r2SCAN gives ordered MoIn0.5Ga0.5O4 (space group #5) (remark: doubtful: the cell and its end members may not have kept one structure) an energy of mixing from MoInO4 and MoGaO4 in the C2/c structure of 26.77 meV/atom.